DFT results

## CuTh2Te6 (space group No. 6)
r2SCAN+rVV10 results
plasma frequency anisotropy ωp,max/ωp,mid: 16.4

## KMo4S8 (space group No. 2)
r2SCAN+rVV10 results
plasma frequency anisotropy ωp,max/ωp,mid: 5.2

## CsZr3RuSb3 (space group No. 176)
r2SCAN+rVV10 results
plasma frequency anisotropy ωp,max/ωp,mid: 11.1

## NbWO2F6 (space group No. 8)
r2SCAN+rVV10 results
plasma frequency anisotropy ωp,max/ωp,mid: 15.3